Calculated properties

Q: What does r2SCAN+rVV10//rev-vdW-DF2 give for AlBrCl₃* → AlBrCl₂* + Cl* on Al/Sc-terminated Al₃Sc(111) (remark: the same calculation in rev-vdW-DF2 missed its lab check)?
A: The activation energy (Ea) relative to the adsorbed reactant state is 0.31 eV.

Q: What does scalar-relativistic LDA give for the isolated neutral Ar–Ta diatomic system (lowest electronic state found, head-on collision, vs. center-of-mass energy) (remark: not checked against measurements)?
A: The internuclear separation at closest approach for E = 300 eV is 0.830 Å, the internuclear separation at closest approach for E = 1000 eV is 0.594 Å and the internuclear separation at closest approach for E = 3000 eV is 0.4216 Å.

Q: What does r2SCAN+rVV10 give for a metal-ferroelectric-metal stack of (001)-oriented P4mm PbTiO₃ and Al(001) electrodes at zero bias (17 cation planes thick, ending in PbO, fcc Al strained to fit the film, abrupt single-domain model, at the interface that the polarization points toward) (remark: not checked against measurements)?
A: The vertical distance between the outermost film cations and the electrode's surface plane is 2.82 Å, the buckling of the first electrode layer is 0.16 Å, the total Bader charge in the interface-side half of the electrode slab is -0.45 e/nm², the average atoms-in-molecules (AIM) charge q(O) of the film's outermost oxygen is -1.17 e and the height of the film's outermost O atom relative to its last cation plane is -0.48 Å.

Q: What does r2SCAN+rVV10//rev-vdW-DF2 give for CH₂NH on (110)-oriented tetragonal MoSi₂ with a mixed Mo/Si terminating layer (remark: the same calculation in rev-vdW-DF2 missed its lab check)?
A: The Ead (negative = bound) is -2.39 eV and the formation energy referenced to gas-phase CH₄, NH₃ and H₂ is 0.30 eV.